First-principles data

ilmenite-type MgSnO3 (R-3), (0001) surface | r2SCAN meta-GGA | ionization potential: 6.22 eV
Nd2LuOs2 (Immm) | r2SCAN meta-GGA | cell volume per atom: 24.3 Å³/atom